Calculated properties

Calculations on thermal ALD TiSi (substrate: TiSi(210) with b < c < a, termination: Si, pulse order: TiI4, SiH2Cl2) (doses: 10 Pa for 2 s then 100 Pa for 10 s, with 5 s purges) with a mean-field microkinetic model on rev-vdW-DF2 (worse than guessing on published processes) (remark: this model missed its lab check; some by-products' volatility is assumed; no growth of TiSi; that may be false, as this functional puts deposition too far uphill) yield a net GPC (Si, 400 °C) of 0.082 atoms/nm² and a net GPC (Ti, 400 °C) of 0.041 atoms/nm².

With a mean-field microkinetic model on rev-vdW-DF2 (worse than guessing on published processes), we obtain for thermal ALD of TiSi2 on Si/Ti-terminated C54-TiSi2(131) (axes a < b < c) from TiI4, then Si2H6 (doses: 10 Pa for 2 s then 100 Pa for 10 s, with 5 s purges) (remark: this model missed its lab check; some by-products' volatility is assumed; saturation is unsure, as dense layers rebuild the surface; by-products leave only because the model's crowding weakens their binding; self-limited growth) a net GPC (Si, 400 °C) of 4.7 atoms/nm² and a net GPC (Ti, 400 °C) of 2.3 atoms/nm².